Calculated properties

## gas-phase abstraction TS for MoO2Cl2 + H → MoO2Cl + HCl, on the S = 1/2 spin surface
ωB97X-D3(BJ) results
Mo-Cl distance (breaking bond): 2.29 angstrom
Mayer bond order (MBO) of the Mo–Cl bond being broken: 0.94
incipient H–Cl bond distance: 2.32 angstrom
Mayer bond order of the forming H-Cl bond: 0.09

## SiOCH model surface of methylated a-SiO2 (2.8 Si-CH3/nm², 1.4 OH/nm²), reaction O-H* + Ir(acac)3 → O-Ir(acac)2* + Hacac (Ir(acac)3 = tris(acetylacetonato)iridium) at a full inhibitor layer of (dimethylamino)trimethylsilane (bound by SiMe3(NMe2) + H* → SiC3H9* + C2H7N; 0.7 per nm²), at a gas pressure of 10 Pa, in a 1.45 nm² simulation cell
transition-state theory on r2SCAN+rVV10 results
remark: not checked against measurements; crowded by its periodic images; one patch of a glass that a learned potential made; the product can fall back, so it assumes a further step that takes 1 s; the slab may have a lower form; with estimated vibrations
log10 of the net turnover frequency in s⁻¹ at 150 °C, neglecting competing reactions: -26.3
log10 of the net turnover frequency in s⁻¹ at 250 °C, neglecting competing reactions: -22.5
log10 of the net turnover frequency in s⁻¹ at 350 °C, neglecting competing reactions: -18.9